Simulation summary

Ru(0001), with a quarter layer of O in hcp hollows (2×2), surface Ru atom (bonded to 9 Ru, and to 2 C of the adsorbate; 1.2 Å below the adsorbate-free surface's top heavy atom) beside the adsorbed product of the step RuCp2 → C10H9Ru* + H* (RuCp2 dissociates at a C-H bond of a ring), coverage 0.99 per nm² | r²SCAN ΔSCF on r²SCAN+rVV10 geometries (remark: its lab check passed, but had no case like this; the product may have lower forms) | binding energy E_b of the ruthenium 3d5/2 level with respect to the Fermi energy after calibration to one experimental line: 279.57 eV | Ru 3d5/2 BE shift from the substrate signal: -0.43 eV | Ru 3d5/2 CLS in the initial-state approximation, relative to the substrate peak: -0.37 eV | final-state term of ΔE_B(Ru 3d5/2) relative to the substrate peak: -0.06 eV